Simulation summary

formula  space group  lab value  theory  remark  result
CaMgF4  I41/a  -  PBE  -  computed band gap 6.88 eV
Cs2PbSn  Pmmn  -  HSE06  -  computed least direct gap 1.53 eV
scheelite-type rubidium perrhenate  -  formation enthalpy = -1102.9 kJ/mol, or -1.9051 eV/atom (298 K)  PBE  -  formation energy -1.95 eV per atom
EuNiAs  P63/mmc  -  r²SCAN  -  density 7.88 g/cm³; energy above competing phases -19 meV/atom; cohesive energy 4.21 eV/atom; states at Fermi level 1.19 per eV per atom
NaBa11Nd6Zn36  Imm2  -  r²SCAN  4f moments left out  net magnetic moment 0.00 μB per atom
Y5Bi3  I4/mmm  -  r2SCAN+rVV10  -  density 7.39 g/cm³; energy above competing phases 33 meV/atom; cohesive energy 4.53 eV/atom; states at Fermi level 0.49 per eV per atom
Mn3O5  P2/c  -  r2SCAN+U  -  net magnetic moment 1.38 μB per atom
SrY2O4  Cmcm  -  r2SCAN+U  -  formation energy -3.68 eV per atom